LDA gives SnZn4Sc3Si (space group #174) (remark: doubtful: it includes the strain energy of another functional's geometry) a ΔH_mix relative to Sc3Zn4Si2 (P-62m) and Sc3Zn4Sn2 (P-62m) of 4.416 meV per atom.